{"compound": "cesium calcium chloride Cs₂Ca₃Cl₈", "space_group": "C2/m, monoclinic", "method": "r²SCAN+rVV10", "calculated energy band gap [eV]": 5.8}